[transition-state theory on rev-vdW-DF2//r2SCAN+rVV10] Si(100)-(2×1):H with one H per dimer atom, reaction NiCp2 → NiC10H10* (in which the surface's Si-Si bond parts; NiCp2 = bis(cyclopentadienyl)nickel), 10 Pa gas pressure, 1.18 nm² cell (remark: this method missed its lab check on sticking probabilities; a spin crossing wasn't calculated; its electronic state is in doubt; with estimated vibrations): log10 of the net rate per site in s⁻¹ at 150 °C, ignoring competing reactions = -13.2, log10 of the net rate per site in s⁻¹ at 250 °C, ignoring competing reactions = -10.8, log10 of the net rate per site in s⁻¹ at 350 °C, ignoring competing reactions = -9.1, log10 of the net rate per site in s⁻¹ at 450 °C, ignoring competing reactions = -7.9
[optB88-vdW//r2SCAN+rVV10] HfO2 (amorphous, 6.7 surface F per nm²), reaction MoO2Cl2 → MoO2Cl* + Cl* (with one of the surface's O pulled off it and onto the Mo in the product's settled form), supercell area of 1.19 nm² (remark: r2SCAN+rVV10 missed its lab check on barriers; one patch of a glass that a learned potential made; the slab has a lower form): saddle-point energy relative to the isolated reactants = -0.77 eV
[optB88-vdW//r2SCAN+rVV10] bare W(110), reaction MoF6 → MoF5* + F* at a full inhibitor layer of aniline (bound by aniline → C6H6N* + ½ H2; 2.7 per nm²), 1.48 nm² cell (remark: not checked against measurements): E(adsorbed products) − E(separated reactants) = -2.20 eV
[optB88-vdW//r2SCAN+rVV10] TiN (100), bare, reaction MoCl5 → MoCl4* + Cl* at a full inhibitor layer of octylphosphonic acid (bound by OctPO3H2 → PC8H18O3* + ½ H2; 5.0 per nm²), less one molecule per cell,, supercell area of 1.78 nm² (remark: not checked against measurements; an unconfirmed saddle; the adsorbed precursor is ionized, so this holds only at about one per cell): Ea from the adsorbed state = 0.57 eV
[transition-state theory on r2SCAN+rVV10] pristine Cu(111), reaction AlEt3 → C6H14Al* + H* (by C-H scission; AlEt3 = triethylaluminium) at a full inhibitor layer of aniline (bound by aniline → C6H6N* + ½ H2; 5.4 per nm²), 10 Pa gas pressure, 1.48 nm² cell (remark: not checked against measurements; from a constrained structure, not a true saddle; with estimated vibrations): Arrhenius activation energy of the reaction from the adsorbed state at 250 °C = 3.99 eV, log10 A (s⁻¹), reaction from the adsorbed state, 250 °C = 12.5, log10 of the first-order rate constant for reaction of the adsorbed species, in s⁻¹, at 250 °C = -25.9, log10 of the reactive sticking coefficient at 250 °C = -39.3
[transition-state theory on rev-vdW-DF2//r2SCAN+rVV10] bare Pt(111), MoO2Cl2 adsorbed on a full inhibitor layer of acetic acid (bound by AcOH → C2H3O2* + ½ H2; 7.2 per nm²), less one molecule per cell,, 1.67 nm² cell, gas at 10 Pa (remark: not checked against measurements; with estimated vibrations): base-10 logarithm of the equilibrium fractional coverage of the intact adsorbate at 400 °C, without reactions = -8.9
[transition-state theory on rev-vdW-DF2//r2SCAN+rVV10] bare NiAl(110), MoO2Cl2 adsorbed on a full inhibitor layer of butanethiol (bound by BuSH → C4H9S* + ½ H2; 6.5 per nm²), less one molecule per cell,, 0.92 nm² cell, gas at 10 Pa (remark: not checked against measurements; it binds more strongly between the inhibitors; the adsorbed precursor is ionized, so this holds only at about one per cell; the reference layer relaxed to a lower form; with estimated vibrations): base-10 logarithm of the equilibrium fractional coverage of the intact adsorbate at 400 °C, without reactions = -7.7
[transition-state theory on rev-vdW-DF2//r2SCAN+rVV10] native cobalt oxide, modelled as wurtzite CoO(0001) with 5.7 bridging OH/nm², reaction Ru(tmm)(CO)3 → C7H5O3Ru* + H* (by C-H scission, and then H2O leaves to the gas; Ru(tmm)(CO)3 = tricarbonyl(trimethylenemethane)ruthenium) at a full inhibitor layer of aniline (bound by aniline + OH* → C6H6N* + H2O; 3.6 per nm²), less one molecule per cell,, 10 Pa gas pressure, 1.40 nm² cell (remark: not checked against measurements; an unconfirmed saddle; other bonds change too; this method nearly closes the oxide's gap; with estimated vibrations): log10 of the net rate per site in s⁻¹ at 150 °C, ignoring competing reactions = -9.4, log10 of the net rate per site in s⁻¹ at 250 °C, ignoring competing reactions = -7.5, log10 of the net rate per site in s⁻¹ at 350 °C, ignoring competing reactions = -6.4